Formula; Space group; Theory; Remark; Sn6Se5–Sn6Te5 mixing energy (C2/m endmembers as reference) [meV per atom]
Sn6Te4Se; C2, monoclinic; MS0; doubtful: it includes the strain energy of another functional's geometry; -1.737